{"compound": "MgCp2 adsorbed on Si(100)-(2×1), with one H on each dimer atom", "system": "molecular adsorption, coverage 0.85 nm⁻²", "method": "RPBE-D3//r2SCAN+rVV10", "remark": "not checked against measurements", "energy of adsorption, negative when adsorption is favorable [eV]": -0.46}
{"compound": "α-quartz SiO2(0001) with a geminal silanol density of 9.7 × 10^14 OH/cm²", "system": "etch step (*O)2Si(OH)2 + HF(g) → (*O)2SiF(OH) + H2O(g) (HF replacing OH, with a neighbouring group of the surface as the proton's relay), simulation cell with a 1.44 nm² cross-section parallel to the surface", "method": "rev-vdW-DF2//r2SCAN+rVV10", "remark": "r2SCAN+rVV10 missed its lab check on barriers; a lower path may exist", "reaction barrier with respect to the adsorbed reactant [eV]": 1.25, "apparent activation barrier relative to the separated reactants [eV]": 0.71, "activation energy of the reverse reaction, measured from the adsorbed products [eV]": 1.07}
{"compound": "clean monoclinic HfO2(001) surface", "system": "etch step *OH + *OH → *O + H2O(g) (H2O forming from OH and a neighbouring OH; once the site has reacted with 2 HBr), simulation cell with a 1.06 nm² cross-section parallel to the surface", "method": "ωB97M-V//r2SCAN+rVV10", "remark": "not checked against measurements; the product is barely a minimum; the surface is metastable, as it has a lower form", "ΔE_des of the gaseous product [eV]": 0.44}
{"compound": "amorphous form of InGaZnO4", "system": "O atom (neighbours Zn at 1.90 Å (which has 3 O), Zn at 2.00 Å (4 O), In at 2.17 Å (5 O); 2.03 Å from the defect) at an O vacancy (charge +2; the missing O was bonded to 1 In and 3 Zn; nearest metals Zn at 2.2 Å, In at 2.2 Å, Zn at 2.4 Å, Zn at 2.5 Å and Zn at 3.3 Å), smeared by 1 eV, energy axis anchored to the peak position measured for ZnO", "method": "r2SCAN with a full core hole", "remark": "such values missed their lab check; a learned potential made the glass", "oxygen K-edge XAS onset (0.25 Mb cross-section threshold) [eV]": 531.65, "spectral centroid E_c of the oxygen K-edge absorption in the range 528 to 548 eV [eV]": 537.97, "X-ray absorption peak energy E_p (O K edge, 1st of 3 peaks) [eV]": 533.5, "O K-edge NEXAFS peak energy (2nd peak out of 3) [eV]": 537.6, "energy position of peak 3 of 3 in the O K-edge absorption spectrum [eV]": 542.3}